Computed values

Ca9(HTe)(OH)17 (space group Cm) by r²SCAN+rVV10 → bulk modulus B0 25 GPa
Na3SnGe2P3 (space group Cm) by r2SCAN → bulk modulus B0 40 GPa